First-principles data

S₈TiTl₃Y₃ (R3̄m) by r2SCAN+rVV10 → Ti quadrupolar coupling magnitude 2.38 MHz, highest NQR transition frequency for Ti 0.511 MHz
CrGeO₆W (P4₂nm) by r2SCAN+U → Ge quadrupolar coupling magnitude 12.5 MHz, highest NQR transition frequency for Ge 2.04 MHz, electric field gradient Vzz at W -19.1 ×10²¹ V/m², W quadrupolar asymmetry parameter ηQ 0.96
C6H12CaMnO12 (C2/c) by r2SCAN+U+rVV10 → Mn quadrupolar coupling magnitude 23.2 MHz, highest NQR transition frequency for Mn 6.29 MHz
Cl₅FRb₂Ti (I4mm) by r2SCAN+rVV10 → Ti quadrupolar coupling magnitude 27.9 MHz, highest NQR transition frequency for Ti 5.98 MHz, electric field gradient Vzz at F 3.38 ×10²¹ V/m², F quadrupolar asymmetry parameter ηQ 0.00
SrAg2GaAl (Imm2) by r2SCAN meta-GGA → Ga quadrupolar coupling magnitude 13.5 MHz, highest NQR transition frequency for Ga 6.80 MHz, electric field gradient Vzz at Al 0.95 ×10²¹ V/m², Al quadrupolar asymmetry parameter ηQ 0.42, Al quadrupolar coupling magnitude 3.38 MHz, highest NQR transition frequency for Al 0.983 MHz
Ba₂Ga₄Ge₃Mg (P4̄m2) by r2SCAN meta-GGA → Mg quadrupolar coupling magnitude 5.87 MHz, highest NQR transition frequency for Mg 1.76 MHz
AlBCr (Cmcm) by r2SCAN meta-GGA → Al quadrupolar coupling magnitude 2.84 MHz, highest NQR transition frequency for Al 0.811 MHz, electric field gradient Vzz at B 0.31 ×10²¹ V/m², B quadrupolar asymmetry parameter ηQ 0.35, B quadrupolar coupling magnitude 0.302 MHz, highest NQR transition frequency for B 0.154 MHz
FMoTe₃Ti (P3m1) by r2SCAN+rVV10 → Mo quadrupolar coupling magnitude 3.12 MHz, highest NQR transition frequency for Mo 0.937 MHz, electric field gradient Vzz at F -5.91 ×10²¹ V/m², F quadrupolar asymmetry parameter ηQ 0.00